Computed values

With DFT-PBEsol, we obtain for polar orthorhombic (Pca21) HfO2 with Ga on 12.5% of the cation sites and Nb on 12.5% of the cation sites (stress-free, one quasi-random Hf24Ga4Nb4O64 cell, uniform polarization reversal through the tetragonal structure) (remark: the same calculation in r2SCAN+rVV10 missed its lab check; the tetragonal structure is distorted; real films switch at far lower fields) an intrinsic coercive field from the path's steepest slope (forward) of 6.1 MV/cm and an intrinsic coercive field from the path's steepest slope (backward) of 18.1 MV/cm.

With r2SCAN+rVV10, we obtain for (Li, V)-codoped w-AlN with Li on 4.17% and V on 4.17% of cation sites (stress-free, one quasi-random Al44Li2V2N48 cell, uniform polarization reversal through the layered hexagonal structure) (remark: this method missed its lab check; real films switch at far lower fields) an intrinsic coercive field from the path's steepest slope (forward) of 24.7 MV/cm and an intrinsic coercive field from the path's steepest slope (backward) of 23.0 MV/cm.

With DFT (LDA), we obtain for wurtzite Al$_{0.67}$Sc$_{0.33}$N alloyed with B at 16.7% of the cation sites ((0001) film at -1% biaxial strain, one quasi-random Al24Sc16B8N48 cell, uniform polarization reversal through the layered hexagonal structure) (remark: the same calculation in r2SCAN+rVV10 missed its lab check; real films switch at far lower fields) an intrinsic coercive field from the path's steepest slope (forward) of 34.0 MV/cm and an intrinsic coercive field from the path's steepest slope (backward) of 21.4 MV/cm.

Calculations on Sr-substituted polar orthorhombic HfO$_{2}$ with Sr on 3.12% of cation sites and 1.56% of the O sites vacant to compensate it ((111) film at +1% biaxial strain, one quasi-random Hf31SrO63 cell, uniform polarization reversal through the tetragonal structure) with r2SCAN+rVV10 (remark: this method missed its lab check; the tetragonal structure is distorted; real films switch at far lower fields) yield an intrinsic coercive field from the path's steepest slope (forward) of 16.3 MV/cm and an intrinsic coercive field from the path's steepest slope (backward) of 8.5 MV/cm.

Calculations on o-Hf$_{0.5}$Zr$_{0.5}$O$_{2}$ (Pca2₁, polar) ((111) film at +1% biaxial strain, one quasi-random Hf16Zr16O64 cell, uniform polarization reversal with oxygen crossing the cation planes, through Pbcm) with DFT-PBEsol (remark: the same calculation in r2SCAN+rVV10 missed its lab check; real films switch at far lower fields) yield an intrinsic coercive field from the path's steepest slope (forward) of 16.4 MV/cm and an intrinsic coercive field from the path's steepest slope (backward) of 16.5 MV/cm.

Calculations on Pca2₁ ZrO$_{2}$ with 6.25% La on cation sites and compensating vacancies on 1.56% of O sites, dopants filling adjacent cation planes perpendicular to the b axis in turn (stress-free, Zr30La2O63 cell, uniform polarization reversal with oxygen crossing the cation planes, through Pbcm) with DFT (LDA) (remark: the same calculation in r2SCAN+rVV10 missed its lab check; real films switch at far lower fields) yield an intrinsic coercive field from the path's steepest slope (forward) of 16.0 MV/cm and an intrinsic coercive field from the path's steepest slope (backward) of 16.1 MV/cm.

With r2SCAN+rVV10, we obtain for wurtzite Zn$_{0.67}$Mg$_{0.33}$O alloyed with Sr at 8.33% of the cation sites (stress-free, one quasi-random Zn28Mg16Sr4O48 cell, uniform polarization reversal through the layered hexagonal structure) (remark: this method missed its lab check; real films switch at far lower fields) an intrinsic coercive field from the path's steepest slope (forward) of 11.8 MV/cm and an intrinsic coercive field from the path's steepest slope (backward) of 13.0 MV/cm.

Calculations on wurtzite Al$_{0.67}$Sc$_{0.33}$N with 8.33% Ca on the cation sublattice and 8.33% O on the anion sublattice (stress-free, one quasi-random Al28Sc16Ca4N44O4 cell, uniform polarization reversal through the layered hexagonal structure) with DFT-r2SCAN (remark: the same calculation in r2SCAN+rVV10 missed its lab check; real films switch at far lower fields) yield an intrinsic coercive field from the path's steepest slope (forward) of 14.5 MV/cm and an intrinsic coercive field from the path's steepest slope (backward) of 13.8 MV/cm.

With r2SCAN+rVV10, we obtain for wurtzite AlN alloyed with Sc at 25% of the cation sites ((0001) film at -1% biaxial strain, one quasi-random Al36Sc12N48 cell, uniform polarization reversal through the layered hexagonal structure) (remark: this method missed its lab check; real films switch at far lower fields) an intrinsic coercive field from the path's steepest slope (forward) of 31.5 MV/cm and an intrinsic coercive field from the path's steepest slope (backward) of 30.9 MV/cm.

Calculations on polar orthorhombic (Pca21) ZrO2 with Y on 3.12% of the cation sites, Sc on 3.12% of the cation sites and compensating vacancies on 1.56% of the O sites (stress-free, one quasi-random Zr30YScO63 cell, uniform polarization reversal with the polar and spacer layers swapping roles) with DFT (LDA) (remark: the same calculation in r2SCAN+rVV10 missed its lab check; real films switch at far lower fields) yield an intrinsic coercive field from the path's steepest slope (forward) of 10.0 MV/cm and an intrinsic coercive field from the path's steepest slope (backward) of 8.2 MV/cm.

Calculations on Ca-substituted polar orthorhombic HfO$_{2}$ with Ca on 3.12% of cation sites and 1.56% of the O sites vacant to compensate it ((001) film at -3% biaxial strain, one quasi-random Hf31CaO63 cell, uniform polarization reversal with oxygen crossing the cation planes, through Pbcm) with DFT-PBEsol (remark: the same calculation in r2SCAN+rVV10 missed its lab check; real films switch at far lower fields) yield an intrinsic coercive field from the path's steepest slope (forward) of 21.5 MV/cm and an intrinsic coercive field from the path's steepest slope (backward) of 20.5 MV/cm.

With DFT-r2SCAN, we obtain for wurtzite Al$_{0.75}$Sc$_{0.25}$N alloyed with Ga at 50% of the cation sites (stress-free, one quasi-random Ga24Sc12Al12N48 cell, uniform polarization reversal through the layered hexagonal structure) (remark: the same calculation in r2SCAN+rVV10 missed its lab check; real films switch at far lower fields) an intrinsic coercive field from the path's steepest slope (forward) of 25.8 MV/cm and an intrinsic coercive field from the path's steepest slope (backward) of 25.5 MV/cm.

With r2SCAN+rVV10, we obtain for La,Ti-codoped polar orthorhombic (Pca2_1) Hf$_{0.5}$Zr$_{0.5}$O$_{2}$ with La on 12.5% and Ti on 6.25% of the cation sites and compensating vacancies on 3.12% of the O sites (stress-free, one quasi-random Hf13Zr13La4Ti2O62 cell, uniform polarization reversal with oxygen crossing the cation planes, through Pbcm) (remark: this method missed its lab check; includes an atom's hop to another site; real films switch at far lower fields) an intrinsic coercive field from the path's steepest slope (forward) of 20.9 MV/cm and an intrinsic coercive field from the path's steepest slope (backward) of 39.1 MV/cm.

Calculations on wurtzite GaN with B on 2.08% of the cation sites (stress-free, one quasi-random Ga47BN48 cell, uniform polarization reversal through the layered hexagonal structure) with DFT-r2SCAN (remark: the same calculation in r2SCAN+rVV10 missed its lab check; real films switch at far lower fields) yield an intrinsic coercive field from the path's steepest slope (forward) of 37.7 MV/cm and an intrinsic coercive field from the path's steepest slope (backward) of 37.7 MV/cm.

Calculations on La-substituted polar orthorhombic Hf$_{0.5}$Zr$_{0.5}$O$_{2}$ with La on 6.25% of cation sites and 1.56% of the O sites vacant to compensate it ((001) film at -3% biaxial strain, one quasi-random Hf15Zr15La2O63 cell, uniform polarization reversal through the tetragonal structure) with DFT-r2SCAN (remark: the same calculation in r2SCAN+rVV10 missed its lab check; the tetragonal structure is distorted; real films switch at far lower fields) yield an intrinsic coercive field from the path's steepest slope (forward) of 19.6 MV/cm and an intrinsic coercive field from the path's steepest slope (backward) of 12.7 MV/cm.

Calculations on wurtzite AlN alloyed with La at 16.7% of the cation sites ((0001) film at 0% biaxial strain, one quasi-random Al40La8N48 cell, uniform polarization reversal through the layered hexagonal structure) with r2SCAN+rVV10 (remark: this method missed its lab check; real films switch at far lower fields) yield an intrinsic coercive field from the path's steepest slope (forward) of 42.7 MV/cm and an intrinsic coercive field from the path's steepest slope (backward) of 41.1 MV/cm.

Calculations on wurtzite AlN with In on 16.7% of the cation sites, with the dopants confined to every second basal plane (stress-free, Al40In8N48 cell, uniform polarization reversal through the layered hexagonal structure) with DFT (LDA) (remark: the same calculation in r2SCAN+rVV10 missed its lab check; real films switch at far lower fields) yield an intrinsic coercive field from the path's steepest slope (forward) of 35.0 MV/cm and an intrinsic coercive field from the path's steepest slope (backward) of 35.0 MV/cm.

Calculations on wurtzite GaN alloyed with Lu at 50% of the cation sites (stress-free, one quasi-random Ga24Lu24N48 cell, uniform polarization reversal through the layered hexagonal structure) with r2SCAN+rVV10 (remark: this method missed its lab check; real films switch at far lower fields) yield an intrinsic coercive field from the path's steepest slope (forward) of 12.0 MV/cm and an intrinsic coercive field from the path's steepest slope (backward) of 12.1 MV/cm.

With DFT (LDA), we obtain for (Mg, Ta)-codoped w-AlN with Mg on 16.7% and Ta on 8.33% of cation sites ((0001) film at 0% biaxial strain, one quasi-random Al36Mg8Ta4N48 cell, uniform polarization reversal through the layered hexagonal structure) (remark: the same calculation in r2SCAN+rVV10 missed its lab check; real films switch at far lower fields) an intrinsic coercive field from the path's steepest slope (forward) of 27.6 MV/cm and an intrinsic coercive field from the path's steepest slope (backward) of 25.9 MV/cm.

Calculations on wurtzite GaN with Zn on 4.17% of the cation sites and Ti on 4.17% of the cation sites (stress-free, one quasi-random Ga44Zn2Ti2N48 cell, uniform polarization reversal through the layered hexagonal structure) with DFT-PBEsol (remark: the same calculation in r2SCAN+rVV10 missed its lab check; real films switch at far lower fields) yield an intrinsic coercive field from the path's steepest slope (forward) of 35.7 MV/cm and an intrinsic coercive field from the path's steepest slope (backward) of 35.1 MV/cm.

Calculations on Ca-substituted polar orthorhombic Hf$_{0.5}$Zr$_{0.5}$O$_{2}$ with Ca on 6.25% of cation sites and 3.12% of the O sites vacant to compensate it (stress-free, one quasi-random Hf15Zr15Ca2O62 cell, uniform polarization reversal with oxygen crossing the cation planes, through Pbcm) with DFT-r2SCAN (remark: the same calculation in r2SCAN+rVV10 missed its lab check; real films switch at far lower fields) yield an intrinsic coercive field from the path's steepest slope (forward) of 18.5 MV/cm and an intrinsic coercive field from the path's steepest slope (backward) of 18.6 MV/cm.

Calculations on polar orthorhombic (Pca21) Hf$_{0.5}$Zr$_{0.5}$O$_{2}$ with Ce on 6.25% of the cation sites ((001) film at 0% biaxial strain, one quasi-random Hf15Zr15Ce2O64 cell, uniform polarization reversal through the tetragonal structure) with DFT-PBEsol (remark: the same calculation in r2SCAN+rVV10 missed its lab check; real films switch at far lower fields) yield an intrinsic coercive field from the path's steepest slope (forward) of 11.5 MV/cm and an intrinsic coercive field from the path's steepest slope (backward) of 10.9 MV/cm.

With DFT (LDA), we obtain for wurtzite Ga$_{0.75}$Sc$_{0.25}$N alloyed with Al at 25% of the cation sites (stress-free, one quasi-random Ga24Sc12Al12N48 cell, uniform polarization reversal through the layered hexagonal structure) (remark: the same calculation in r2SCAN+rVV10 missed its lab check; real films switch at far lower fields) an intrinsic coercive field from the path's steepest slope (forward) of 21.5 MV/cm and an intrinsic coercive field from the path's steepest slope (backward) of 21.4 MV/cm.

With r2SCAN+rVV10, we obtain for ZrO$_{2}$ (polar orthorhombic, No. 29) doped with La and Ta on 6.25% and 6.25% of the cation sites respectively (stress-free, one quasi-random Zr28La2Ta2O64 cell, uniform polarization reversal with the polar and spacer layers swapping roles) (remark: this method missed its lab check; real films switch at far lower fields) an intrinsic coercive field from the path's steepest slope (forward) of 7.8 MV/cm and an intrinsic coercive field from the path's steepest slope (backward) of 8.9 MV/cm.

With r2SCAN+rVV10, we obtain for polar o-HfO$_{2}$ co-doped with cation-site V (6.25%) and anion-site N (3.12%) (stress-free, one quasi-random Hf30V2O62N2 cell, uniform polarization reversal with the polar and spacer layers swapping roles) (remark: this method missed its lab check; real films switch at far lower fields) an intrinsic coercive field from the path's steepest slope (forward) of 11.5 MV/cm and an intrinsic coercive field from the path's steepest slope (backward) of 9.8 MV/cm.

With DFT (LDA), we obtain for Pca2_1 ZrO$_{2}$:Si with 6.25% Si on the cation sublattice and 1.56% uncompensated O vacancies on the O sublattice (stress-free, one quasi-random Zr30Si2O63 cell, uniform polarization reversal with the polar and spacer layers swapping roles) (remark: the same calculation in r2SCAN+rVV10 missed its lab check; real films switch at far lower fields) an intrinsic coercive field from the path's steepest slope (forward) of 13.6 MV/cm and an intrinsic coercive field from the path's steepest slope (backward) of 6.5 MV/cm.

With DFT-PBEsol, we obtain for Mg-substituted polar orthorhombic HfO$_{2}$ with Mg on 3.12% of cation sites and 1.56% of the O sites vacant to compensate it ((111) film at -3% biaxial strain, one quasi-random Hf31MgO63 cell, uniform polarization reversal through the tetragonal structure) (remark: the same calculation in r2SCAN+rVV10 missed its lab check; real films switch at far lower fields) an intrinsic coercive field from the path's steepest slope (forward) of 10.6 MV/cm and an intrinsic coercive field from the path's steepest slope (backward) of 7.3 MV/cm.

With DFT-r2SCAN, we obtain for Pca2_1 HfO$_{2}$:Sn with 3.12% Sn on the cation sublattice and 1.56% uncompensated O vacancies on the O sublattice (stress-free, one quasi-random Hf31SnO63 cell, uniform polarization reversal with oxygen crossing the cation planes, through Pbcm) (remark: the same calculation in r2SCAN+rVV10 missed its lab check; real films switch at far lower fields) an intrinsic coercive field from the path's steepest slope (forward) of 18.6 MV/cm and an intrinsic coercive field from the path's steepest slope (backward) of 17.2 MV/cm.

With DFT-PBEsol, we obtain for Lu-substituted polar orthorhombic ZrO$_{2}$ with Lu on 12.5% of cation sites and 3.12% of the O sites vacant to compensate it (stress-free, one quasi-random Zr28Lu4O62 cell, uniform polarization reversal through the tetragonal structure) (remark: the same calculation in r2SCAN+rVV10 missed its lab check; real films switch at far lower fields) an intrinsic coercive field from the path's steepest slope (forward) of 7.2 MV/cm and an intrinsic coercive field from the path's steepest slope (backward) of 8.0 MV/cm.

With DFT-PBEsol, we obtain for polar orthorhombic (Pca21) Hf0.5Zr0.5O2 with Ga on 6.25% of the cation sites and compensating vacancies on 1.56% of the O sites (stress-free, one quasi-random Hf15Zr15Ga2O63 cell, uniform polarization reversal with the polar and spacer layers swapping roles) (remark: the same calculation in r2SCAN+rVV10 missed its lab check; real films switch at far lower fields) an intrinsic coercive field from the path's steepest slope (forward) of 8.0 MV/cm and an intrinsic coercive field from the path's steepest slope (backward) of 6.5 MV/cm.

Calculations on polar orthorhombic (Pca21) Hf0.5Zr0.5O2 with Ti on 6.25% of the cation sites ((111) film at +3% biaxial strain, one quasi-random Hf15Zr15Ti2O64 cell, uniform polarization reversal with oxygen crossing the cation planes, through Pbcm) with r2SCAN+rVV10 (remark: this method missed its lab check; real films switch at far lower fields) yield an intrinsic coercive field from the path's steepest slope (forward) of 14.9 MV/cm and an intrinsic coercive field from the path's steepest slope (backward) of 16.0 MV/cm.

Calculations on Pca2_1 Hf$_{0.5}$Zr$_{0.5}$O$_{2}$:Si with 6.25% Si on the cation sublattice and 3.12% uncompensated O vacancies on the O sublattice (stress-free, one quasi-random Hf15Zr15Si2O62 cell, uniform polarization reversal with oxygen crossing the cation planes, through Pbcm) with DFT (LDA) (remark: the same calculation in r2SCAN+rVV10 missed its lab check; the polar phase is strongly distorted; real films switch at far lower fields) yield an intrinsic coercive field from the path's steepest slope (forward) of 28.2 MV/cm and an intrinsic coercive field from the path's steepest slope (backward) of 18.0 MV/cm.